DFT results

r2SCAN, for the best-conducting or the mean polarisation predicts that trigonal ScHfTi₂N₄ (P3m1, trigonal) has an energy of the lowest plasmon for the best-conducting or the mean polarisation of 2.60 eV.

r2SCAN, for the best-conducting or the mean polarisation gives LiRuIn2 (Fm-3m) (remark: above a zero of ε1 at 3.05 eV that is too damped to count) an energy of the lowest plasmon for the best-conducting or the mean polarisation of 11.60 eV.

r2SCAN, for the best-conducting or the mean polarisation predicts that orthorhombic ScGe₂ (Cmcm, orthorhombic) has an energy of the lowest plasmon for the best-conducting or the mean polarisation of 16.73 eV.

r2SCAN, for the best-conducting or the mean polarisation gives orthorhombic Zr₂SeS₂ (Immm, orthorhombic) an energy of the lowest plasmon for the best-conducting or the mean polarisation of 2.03 eV.

r2SCAN, for the best-conducting or the mean polarisation gives cubic SrTl₃ (Pm3̄m, cubic) (remark: above a zero of ε1 at 4.43 eV that is too damped to count) an energy of the lowest plasmon for the best-conducting or the mean polarisation of 9.94 eV.

r2SCAN+rVV10, for the best-conducting or the mean polarisation predicts that rhombohedral PbBi₂Nb₂S₄ (R3̄m, rhombohedral) has an energy of the lowest plasmon for the best-conducting or the mean polarisation of 18.75 eV.

r2SCAN+rVV10, for the best-conducting or the mean polarisation predicts that trigonal Ta₂CTe₂ (P3̄m1, trigonal) has an energy of the lowest plasmon for the best-conducting or the mean polarisation of 20.26 eV.

r2SCAN+rVV10, for the best-conducting or the mean polarisation gives B2 PdAl (Pm3̄m, cubic) an energy of the lowest plasmon for the best-conducting or the mean polarisation of 2.39 eV.

r2SCAN+rVV10, for the best-conducting or the mean polarisation gives rhombohedral RbCd₄Bi₂As (R3̄m, rhombohedral) (remark: above a zero of ε1 at 0.75 eV that is too damped to count) an energy of the lowest plasmon for the best-conducting or the mean polarisation of 10.01 eV.

r2SCAN, for the best-conducting or the mean polarisation gives orthorhombic MgNiPb (Pnma, orthorhombic) an energy of the lowest plasmon for the best-conducting or the mean polarisation of 13.42 eV.

r2SCAN, for the best-conducting or the mean polarisation gives cubic ordered Sr₀.₅Ca₀.₅Au (Fm3̄m, cubic) (remark: above a zero of ε1 at 2.36 eV that is too damped to count) an energy of the lowest plasmon for the best-conducting or the mean polarisation of 10.65 eV.

PBEsol, for the best-conducting or the mean polarisation predicts that MgZr2S4 (P2/m) (wavelength: 633, thickness: 10) has an energy of the lowest plasmon for the best-conducting or the mean polarisation of 1.66 eV.

PBEsol, for the best-conducting or the mean polarisation gives Ba3SrPd2 (P-3m1) (wavelength: 633, thickness: 200) (remark: above a zero of ε1 at 1.00 eV that is too damped to count) an energy of the lowest plasmon for the best-conducting or the mean polarisation of 5.80 eV.

PBE, for the best-conducting or the mean polarisation gives orthorhombic ThSbTe (Immm, orthorhombic) (wavelength: 1064, thickness: 10) an energy of the lowest plasmon for the best-conducting or the mean polarisation of 1.48 eV.

r2SCAN+rVV10, for the best-conducting or the mean polarisation predicts that Hf2In3CCl2 (P-3m1) (wavelength: 633, thickness: 10) has an energy of the lowest plasmon for the best-conducting or the mean polarisation of 5.36 eV.

r2SCAN+rVV10, for the best-conducting or the mean polarisation predicts that rhombohedral Rb₂Ba₂Pt (R3̄m, rhombohedral) has an energy of the lowest plasmon for the best-conducting or the mean polarisation of 2.77 eV.